Within LDA on r2SCAN+rVV10 geometries, a slab of hexagonal wurtzite ZnO(0001) in contact on both sides with the (0001) surface of short-circuited titanium electrodes (8 cation monolayers, hcp Ti strained to match the film in-plane, single-domain) (remark: the same calculation in r2SCAN+rVV10 missed its lab check; an electrode reconstructed; an interface reacted; carriers spilled into the film in r2SCAN+rVV10, so barriers and fields reflect a pinned band edge, not the interface; includes any change in the interface's bonding) is found to have a Φ_n(P away from electrode) − Φ_n(P toward electrode) of -0.50 eV. a RuAl(110)/FE-Hf0.5Zr0.5O2(001) (Pca2_1)/RuAl(110) junction at zero bias (short circuit) (8 cation planes thick, ordered alloy, CsCl-type RuAl strained to fit the film, abrupt single-domain model, polarization counted from cubic fluorite, with 1/2 O removed and 1/2 N added for each outermost cation at its top interface, at the bottom electrode) was studied in TASK on r2SCAN+rVV10 geometries (remark: the same calculation in r2SCAN+rVV10 missed its lab check; includes any change in the interface's bonding), where its Φ_n(P away from electrode) − Φ_n(P toward electrode) equals -0.02 eV. a wurtzite-phase AlN(0001) layer between two niobium (111) contacts held at the same potential (single-domain slab with 8 cation planes, bcc niobium strained to fit it, atomically abrupt interfaces) was studied in TASK on r2SCAN+rVV10 geometries (remark: the same calculation in r2SCAN+rVV10 missed its lab check; an electrode reconstructed; includes any change in the interface's bonding), where its Φ_n(P away from electrode) − Φ_n(P toward electrode) equals -0.28 eV. a polar Pca2_1 HfO2(001) slab between the (111) faces of two aluminum electrodes shorted together (MFM stack with abrupt interfaces, single-domain FE of 8 cation layers, FCC aluminum strained to the FE lattice, P counted from nonpolar cubic fluorite) was studied in PBEsol with a finer k-mesh on r2SCAN+rVV10 geometries (remark: the same calculation in r2SCAN+rVV10 missed its lab check; the electrode is strained by up to 7.3%; includes any change in the interface's bonding), where its Φ_n(P away from electrode) − Φ_n(P toward electrode) equals -0.19 eV. Within PBEsol on r2SCAN+rVV10 geometries, a zero-bias junction of w-Ga0.67Sc0.33N(0001) with N-terminated VN(111) on both sides (ferroelectric: 8 cation layers, single domain, ordering: zigzag minority-cation chains, electrodes: rock-salt VN strained to the ferroelectric, interfaces: abrupt) (remark: the same calculation in r2SCAN+rVV10 missed its lab check; an electrode reconstructed; includes any change in the interface's bonding) is found to have a Φ_n(P away from electrode) − Φ_n(P toward electrode) of 0.33 eV. Within r2SCAN+rVV10, the short-circuited TiN(111)/Pca2_1-Hf0.5Zr0.5O2(001)/TiN(111) heterostructure with each electrode terminated by its Ti plane (8 cation planes thick, ordered alloy, rock-salt TiN strained to fit the film, abrupt single-domain model, polarization counted from cubic fluorite, with La in place of all the outermost cations and 1/2 O removed for each outermost cation at its top interface, at the bottom electrode) (remark: this method missed its lab check; sensitive to spin; includes any change in the interface's bonding) is found to have a Φ_n(P away from electrode) − Φ_n(P toward electrode) of 0.55 eV and an effective screening length of the metal–ferroelectric interface of 0.054 Å. the short-circuited VN(111)/Pca2_1-HfO2(001)/VN(111) heterostructure with each electrode terminated by its V plane (single-domain slab with 8 cation planes, rock-salt-structured VN strained to match it, abrupt contacts, P = 0 for cubic fluorite) was studied in PBEsol with a finer k-mesh on r2SCAN+rVV10 geometries (remark: the same calculation in r2SCAN+rVV10 missed its lab check; includes any change in the interface's bonding), where its Φ_n(P away from electrode) − Φ_n(P toward electrode) equals -0.49 eV. the short-circuited TiN(111)/Pca2_1-ZrO2(001)/TiN(111) heterostructure with each electrode terminated by its Ti plane (8 cation planes thick, rock-salt TiN strained to fit the film, abrupt single-domain model, polarization counted from cubic fluorite, with 1/2 O removed and 1/2 N added for each outermost cation at its top interface, at the top electrode) was studied in r2SCAN+rVV10 (remark: this method missed its lab check; a band edge is near the Fermi level in r2SCAN+rVV10, so carriers may spill into the film; electrons in the film probably pin an interface's barrier; includes any change in the interface's bonding), where its Φ_n(P away from electrode) − Φ_n(P toward electrode) equals 0.77 eV. a shorted capacitor of polar (Pca21) Hf0.5Zr0.5O2 (001) between Ti-ended TiC(111) electrodes (8 cation planes thick, ordered alloy, rock-salt TiC strained to fit the film, abrupt single-domain model, polarization counted from cubic fluorite) was studied in spin-polarized r2SCAN+rVV10 on geometries relaxed without spin (remark: the same calculation in r2SCAN+rVV10 missed its lab check; includes any change in the interface's bonding), where its Φ_n(P away from electrode) − Φ_n(P toward electrode) equals 0.45 eV. a shorted capacitor of wurtzite Al0.86Sc0.14N (0001) between Ta(111) electrodes (8 cation planes thick, ordered alloy with zigzag chains of the rarer cation, bcc Ta strained to fit the film, abrupt single-domain model) was studied in LDA on r2SCAN+rVV10 geometries (remark: the same calculation in r2SCAN+rVV10 missed its lab check; an electrode reconstructed; includes any change in the interface's bonding), where its Φ_n(P away from electrode) − Φ_n(P toward electrode) equals 0.12 eV. a polar Pca2_1 ZrO2(001) slab between the (110) faces of two molybdenum electrodes shorted together (8 cation planes thick, bcc Mo strained to fit the film, abrupt single-domain model, polarization counted from cubic fluorite, with 1/2 H added for each outermost cation at its top interface, at the bottom electrode) was studied in PBEsol with a finer k-mesh on r2SCAN+rVV10 geometries (remark: the same calculation in r2SCAN+rVV10 missed its lab check; includes any change in the interface's bonding), where its Φ_n(P away from electrode) − Φ_n(P toward electrode) equals -0.02 eV. a polar Pca2_1 HfO2(001) slab between the (110) faces of two molybdenum electrodes shorted together (8 cation planes thick, bcc Mo strained to fit the film, abrupt single-domain model, polarization counted from cubic fluorite, with 1/2 N added for each outermost cation at its top interface, at the bottom electrode) was studied in RPBE on r2SCAN+rVV10 geometries (remark: the same calculation in r2SCAN+rVV10 missed its lab check; includes any change in the interface's bonding), where its Φ_n(P away from electrode) − Φ_n(P toward electrode) equals -0.45 eV. a slab of hexagonal wurtzite Al0.75Y0.25N(0001) in contact on both sides with the (0001) surface of short-circuited zirconium electrodes (hcp zirconium contacts strained to fit a film 8 cation layers thick, ordered alloy with the less common cation in zigzag chains, single polarization domain) was studied in PBEsol on r2SCAN+rVV10 geometries (remark: the same calculation in r2SCAN+rVV10 missed its lab check; an interface reacted; a band edge is near the Fermi level in r2SCAN+rVV10, so carriers may spill into the film; includes any change in the interface's bonding), where its Φ_n(P away from electrode) − Φ_n(P toward electrode) equals -1.11 eV. Within PBEsol with a finer k-mesh on r2SCAN+rVV10 geometries, a shorted capacitor of polar (Pca21) ZrO2 (001) between Zr(0001) electrodes (8 cation planes thick, hcp Zr strained to fit the film, abrupt single-domain model, polarization counted from cubic fluorite) (remark: the same calculation in r2SCAN+rVV10 missed its lab check; the electrode is strained by up to 6.2%; an electrode reconstructed; includes any change in the interface's bonding) is found to have a Φ_n(P away from electrode) − Φ_n(P toward electrode) of 0.14 eV. a short-circuited Ni(001)/PbZr0.5Ti0.5O3(001)/Ni(001) capacitor with a tetragonal P4mm film (t = 17 cation planes, (Zr,Ti)O2 at both ends, ordered alloy, fcc Ni electrode adopting the film lattice, abrupt interfaces, monodomain) was studied in LDA on r2SCAN+rVV10 geometries (remark: the same calculation in r2SCAN+rVV10 missed its lab check; carriers spilled into the film in r2SCAN+rVV10, so barriers and fields reflect a pinned band edge, not the interface; includes any change in the interface's bonding), where its Φ_n(P away from electrode) − Φ_n(P toward electrode) equals 1.41 eV. Within LDA on r2SCAN+rVV10 geometries, a polar Pca2_1 HfO2(001) slab between the (110) faces of two tungsten electrodes shorted together (8 cation planes thick, bcc W strained to fit the film, abrupt single-domain model, polarization counted from cubic fluorite, with 1 O removed for each outermost cation at its top interface, at the bottom electrode) (remark: the same calculation in r2SCAN+rVV10 missed its lab check; includes any change in the interface's bonding) is found to have a Φ_n(P away from electrode) − Φ_n(P toward electrode) of -0.67 eV.